DFT results

formula & symmetry & system & functional & remark & result \\
\hline
interstitial-type H defect near the boundary of non-crystalline La$_{2}$O$_{3}$ on non-crystalline SiO$_{2}$ & - & 3.1 Å into the amorphous La2O3 from interface 1, bonded to 1 La + 1 O at charge +1, bonded to 3 La at charge -1 & HISS & one site in one model; the H stays a proton, with its electrons on the stack's own atoms; the same calculation in HSE06 missed its lab check & effective correlation energy U (charge 0) -1.47 eV \\
Rh(CH$_{2}$CHCH$_{2}$)$_{3}$* dissociation into Rh(CH$_{2}$CHCH$_{2}$)$_{2}$* and CH$_{2}$CHCH$_{2}$* on Rh(211) with 7.9 preadsorbed NH per nm² & - & 1.78 nm² cell & harmonic transition-state theory on r2SCAN+rVV10//rev-vdW-DF2 & the same calculation in rev-vdW-DF2 missed its lab check on clean surfaces' barriers; an adsorbed state may be short-lived; the slab's lower magnetic state isn't used; may be too fast, as any rise to the separated fragments isn't counted & log10 of the forward rate constant in s⁻¹ (200 °C) 11.7; log10 of the forward rate constant in s⁻¹ (300 °C) 11.9; log10 of the forward rate constant in s⁻¹ (400 °C) 12.1 \\
Mo (molybdenum) & Im-3m & Al_Mo–P_Mo defect pair, 108-site supercell, 4.47 Å apart, on lattice sites 4.46 Å apart, sharing 2 host neighbours & r2SCAN & - & shortest P-Mo distance 2.72 Å; displacement of P off the lattice site 0.01 Å \\
(0001) surface of α-Al$_{2}$O$_{3}$, hydroxylated with 15.3 bridging OH per nm² & - & reaction O-H* + GeH4 → O-GeH3* + H2 (first ligand exchange), 1.37 nm² cell & r2SCAN+rVV10 & - & H-H distance at the transition state (a bond that the reaction forms) 1.62 Å; Ge-O distance at the transition state (a bond that the reaction forms) 1.92 Å; O-H distance at the transition state (a bond that the reaction breaks) 0.99 Å; Ge-H distance at the transition state (a bond that the reaction breaks) 1.72 Å; lower bound on the transition state's imaginary frequency 237 cm-1 \\
lone Bi ad-atom on Al(110) & - & - & transition-state theory on RPBE with r2SCAN+rVV10's prefactor & the same calculation in r2SCAN+rVV10 missed its lab check on barriers & rate per path of hopping in the easiest direction (25 °C) 190 s⁻¹; rate per path of hopping in the easiest direction (100 °C) 17000 s⁻¹; rate per path of hopping in the easiest direction (250 °C) 2.9e+06 s⁻¹; rate per path of hopping in the easiest direction (400 °C) 5e+07 s⁻¹ \\
AlAs (aluminum arsenide) & F-43m & under a constant hydrostatic pressure of 4 GPa, in tension along [100], other stresses relaxed, stress and strain counted from the hydrostatic state & r2SCAN & - & distance between the Al-As neighbours that the load stretches most (at 12.5% tensile strain) 2.468 Å; distance between the Al-As neighbours that the load stretches most (at 15% tensile strain) 2.482 Å; distance between the Al-As neighbours that the load stretches most (at 17.5% tensile strain) 2.498 Å; distance between the Al-As neighbours that the load stretches most (at 20% tensile strain) 2.515 Å; distance between the Al-As neighbours that the load stretches most (at 22.5% tensile strain) 2.534 Å; distance between the Al-As neighbours that the load stretches most (at 25% tensile strain) 2.553 Å \\
a-LaAlO$_{3}$ & - & reaction Al-O + NH3 → Al-NH2 + H-O of one molecule with one Al-O bond, at one 1.81 Å bond picked as typical, with the attacked Al bonded to 4 O, and the leaving O to 2 Al and 2 La at angles of 94°, 97° and 158° to the bond & transition-state theory on r2SCAN+rVV10 & not checked against measurements; a learned potential made the glass; other bonds change too; the search is unsure in glasses with a metal; includes the molecule's move from another atom, where it may react more easily; rough, as the saddle's unstable mode wasn't resolved; the attacked bond doesn't fully break; no tunnelling or back reaction & log10 of the rate constant in s⁻¹ (once the molecule is beside the bond, 400 °C) 0.8; log10 of the rate constant in s⁻¹ (once the molecule is beside the bond, 900 °C) 6.1 \\
Ru diffusion along the symmetrical [1-10] tilt boundary (Σ = 3, (111) boundary plane) in face-centred cubic Cu & - & - & PBEsol & the same calculation in r2SCAN missed its lab check & migration barrier of the pair of substitutional Ru and a vacancy on Cu sites (along [1-10]) 1.23 eV; migration barrier of the pair of substitutional Ru and a vacancy on Cu sites (along [11-2]) 1.23 eV \\
amorphous 10:1:1 indium-gallium-zinc oxide & - & O atom (bonded to 4 In; 3.87 Å from the defect) at interstitial H (charge -1; as H on metal; nearest metals In at 1.7 Å, In at 2.0 Å, In at 3.1 Å, In at 3.5 Å and Ga at 3.7 Å) & HSE06 on r2SCAN geometries & such values missed their lab check; a learned potential made the glass; usually not the lowest form at this charge & quadrupole coupling C_Q of ¹⁷O 3.93 MHz \\
Ga-Zn-O in the amorphous phase (Ga:Zn at. ratio 5:1) & - & O atom (bonded to 3 Ga; 2.81 Å from the defect) at an O vacancy (charge +2; the missing O was bonded to 3 Ga; nearest metals Ga at 1.9 Å, Ga at 2.2 Å, Ga at 2.3 Å, Ga at 3.0 Å and Ga at 3.5 Å) & LAK on r2SCAN geometries & such values missed their lab check; a learned potential made the glass & quadrupole coupling C_Q of ¹⁷O 4.19 MHz \\
polar orthorhombic (Pca21) HfO2 with Al on 3.12% of the cation sites and H on 1.56% of the anion sites & - & stress-free, one quasi-random Hf31AlO63H cell, uniform polarization reversal with oxygen crossing the cation planes, through Pbcm & LDA & the same calculation in r2SCAN+rVV10 missed its lab check; real films switch at far lower fields & intrinsic coercive field from the path's steepest slope (forward) 19.4 MV/cm; intrinsic coercive field from the path's steepest slope (backward) 16.0 MV/cm \\
HfF$_{4}$* on Hf/N-terminated HfN(100) & - & - & r2SCAN+rVV10//rev-vdW-DF2 & the same calculation in rev-vdW-DF2 missed its lab check on binding energies & harmonic free energy of adsorption at 10 Pa (200 °C) -2.65 eV; harmonic free energy of adsorption at 10 Pa (300 °C) -2.38 eV; harmonic free energy of adsorption at 10 Pa (400 °C) -2.12 eV \\
wurtzite AlN & P63mc & Li on Al's site next to Ti on Al's site, charge -2, spin 1/2, about Cs symmetry, nucleus: Al with 4 N at 1.83 to 1.90 Å, 2.95 Å from the atom with the most spin, mean of 2 alike & HSE06 & the isotropic part lacks core polarization & isotropic ²⁷Al hyperfine coupling a 12.8 MHz; axial ²⁷Al hyperfine coupling b (A∥ = a + 2b) 0.58 MHz \\
cubic scandium oxide & Ia-3 & N$_{\mathrm{O}}$–V$_{\mathrm{Sc}}$, in its lowest form at each charge & HSE06 & the supercell may bias an open shell's anisotropy; not checked against measurements & slope of the formation energy with tensile biaxial strain in the (001) plane (charge +1, Fermi level at the valence band top, minimum over orientations) -40 meV/%; slope of the formation energy with tensile biaxial strain in the (001) plane (charge +1, Fermi level at the valence band top, maximum over orientations) 32 meV/%; slope of the formation energy with tensile strain under uniaxial stress along [110] (charge +1, Fermi level at the valence band top, minimum over orientations) -24 meV/%; slope of the formation energy with tensile strain under uniaxial stress along [110] (charge +1, Fermi level at the valence band top, maximum over orientations) 48 meV/% \\
reduced-density amorphous InGaZnO$_{4}$ (ρ = 4.75 g cm⁻³) & - & O atom (neighbours Ga at 1.86 Å (which has 4 O), Ga at 1.87 Å (4 O), In at 2.17 Å (5 O); 2.55 Å from the defect) at an O vacancy (charge +2; the missing O was bonded to 3 In and 1 Ga; nearest metals In at 2.0 Å, In at 2.2 Å, Ga at 2.4 Å, In at 2.8 Å and Zn at 3.6 Å) & HSE06 ΔSCF on r2SCAN geometries & not checked against measurements; a learned potential made the glass; includes a lasting rearrangement of the glass; without the cell's charged background, about 0.2 eV higher per unit of positive charge & core-level O 1s binding-energy shift (relative to its element's mean in the defect-free film) 0.64 eV \\
loss of CH$_{3}$ from adsorbed Ti(CH$_{3}$)Cl, giving TiCl* and CH$_{3}$*, on Al-terminated Al$_{3}$Ti(110) already carrying 5.7 Al(CH$_{3}$) per nm² & - & 1.4 nm² cell & harmonic transition-state theory on rev-vdW-DF2 & this method missed its lab check on clean surfaces' barriers; the layer has a lower arrangement that the search missed; the saddle has no imaginary mode on a rigid slab; the search may have missed a lower arrangement of the layer & log10 of the forward rate constant in s⁻¹ (200 °C) 5.5; log10 of the forward rate constant in s⁻¹ (300 °C) 6.8; log10 of the forward rate constant in s⁻¹ (400 °C) 7.7 \\
monoclinic HfO$_{2}$(-111) bearing 2.3 terminal OH and 2.3 bridging OH per nm² (hydroxylated) & - & reaction O-H* + BCl3 → O-BCl2* + HCl (first ligand exchange), 1.31 nm² cell & r2SCAN+rVV10 & not checked against measurements; includes a rearrangement of the surface; other bonds change too & adsorption energy before reaction (negative if bound) -2.37 eV \\
Ru (ruthenium) & P6$_{3}$/mmc & ordered substitutional alloy with Ta occupying 1/16 of the Ru sites, neutral Ru15Ta cell of symmetry P-6m2, in tension along [0001], other stresses relaxed & r2SCAN & run without spin, though a magnetic state lies lower at the highest stress & true tensile stress (at 11.2% tensile strain) 40.5 GPa; true tensile stress (at 12.5% tensile strain) 39.7 GPa; true tensile stress (at 15% tensile strain) 37.9 GPa \\
the product complex of the gas-phase ligand exchange InH2F + AlH3 → InH3 + AlH2F & - & singlet & r2SCAN-D4//ωB97X-D3(BJ) & not checked against measurements & enthalpy at 298 K relative to the separated reactants -224.4 kJ/mol \\
Ge(111) capped by a monolayer of H, one on each topmost Ge & - & etch step (*Ge)GeF3 + H(g) → *Ge• + GeHF3(g) (H• breaking the last Ge-Ge back bond), 1.25 nm² cell & HSE06-D3(BJ)//r2SCAN+rVV10 with a ωB97M-V cluster correction & r2SCAN+rVV10 missed its lab check on barriers; no saddle was found; semilocal DFT tends to lower or remove radicals' barriers & overall barrier (largest rise from any state to a later one, desorption included) 0.30 eV \\
gas-phase ligand exchange Ru(CH2CHCH2)2(cod) + SiH3N(CH3)2 → Ru(CH2CHCH2)(N(CH3)2)(cod) + SiH3CH2CHCH2 & - & cod: 1,5-cyclooctadiene & PW6B95-D3(BJ)//ωB97X-D3(BJ) & not checked against measurements & reaction enthalpy at 298 K 144.3 kJ/mol \\
BN (boron nitride) & F-43m & Mg$_{\mathrm{B}}$–V$_{\mathrm{N}}$, charge 0 & r2SCAN & such values missed their lab check, which had only other elements & initial-state B 1s binding-energy shift from the perfect crystal (mean over 3 atoms 2.0 Å from the defect's centre) 0.43 eV; initial-state B 1s binding-energy shift from the perfect crystal (mean over 3 atoms 3.4 Å from the defect's centre) -0.45 eV \\
fluorinated β-Ga$_{2}$O$_{3}$(010) surface carrying 2.9 terminal plus 8.7 bridging F per nm² & - & surface F atom (bonded to Ga, and to Hf of the adsorbate; 0.3 Å below the adsorbate-free surface's top heavy atom; one of 3 alike) beside reacted HfCl4 (split into Cl3Hf (on F and Ga) and Cl (on Ga)), coverage 0.73 per nm² & PBEsol ΔSCF on r2SCAN+rVV10 geometries & its lab check passed, but had no case like this; the surface is metastable, as it has a lower form; other products may be lower & core-level F 1s binding energy (from the vacuum level of the adsorbate-free surface, calibrated to one measured line) 692.29 eV \\
bixbyite indium oxide & - & Co$_{\mathrm{In}}$ defect, S6-symmetric In site, charge +1, 1 unpaired electron & HSE06 & - & on-site force constant of Co (softest direction) 20.1 eV/Å²; on-site force constant of Co (intermediate direction) 26.9 eV/Å²; on-site force constant of Co (stiffest direction) 26.9 eV/Å² \\